Computed values

- LuTaO₄ in P2₁/c: DFT (PBE) density 9.216 g/cm³, mean distance to the nearest neighbour 2.000 Å, lattice constant a 7.600 Å, lattice constant b 5.304 Å, lattice constant c 7.596 Å, β of the conventional cell 98.75 °; vs lab value: LuTaO4 (phase not stated): density = 9.75 g/cm³
- zinc-blende CuO: DFT (PBEsol) density 5.970 g/cm³, mean distance to the nearest neighbour 1.930 Å, lattice constant a 4.456 Å, mean distance from the O site to its 4 nearest neighbours 1.930 Å; vs lab value: CuO (tenorite, C2/c): density = 6.4 g/cm³
- seifertite (SiO₂) in Pbcn, at 8 GPa: DFT (PBE) density 4.279 g/cm³, mean distance to the nearest neighbour 1.774 Å, shortest distance from Si to another atom 1.774 Å; vs lab value: SiO2 (seifertite, Pbcn) at ambient pressure: density = 4.3 g/cm³
- TaSbS₅ in I4mm: DFT (PBE) density 3.174 g/cm³, mean distance to the nearest neighbour 2.359 Å, lattice constant a 6.721 Å, lattice constant c 10.72 Å, mean distance from the Sb site to its 5 nearest neighbours 2.636 Å
- MgAl in P4/mmm: DFT (PBE) density 2.213 g/cm³, mean distance to the nearest neighbour 3.007 Å
- CdZn₂S₂Te in Imm2: DFT (PBE) density 4.824 g/cm³, mean distance to the nearest neighbour 2.471 Å, lattice constant a 4.098 Å, lattice constant b 4.158 Å, lattice constant c 17.57 Å, mean distance from the Cd site to its 4 nearest neighbours 2.686 Å
- cubic SrHfO3 in Pm-3m: DFT (PBE) density 7.358 g/cm³, mean distance to the nearest neighbour 2.241 Å, lattice constant a 4.139 Å, mean distance from the Sr site to its 12 nearest neighbours 2.926 Å; vs lab value: a = 4.08 Å (E2_1 (perovskite type)); SrHfO3 (orthorhombic perovskite, Pnma): density = 7.6 g/cm³
- ordered SrZr₀.₅Ti₀.₅O₃ in Fm3̄m: DFT (r2SCAN) density 5.209 g/cm³, mean distance to the nearest neighbour 2.146 Å, lattice constant a 8.058 Å, mean distance from the Sr site to its 12 nearest neighbours 2.850 Å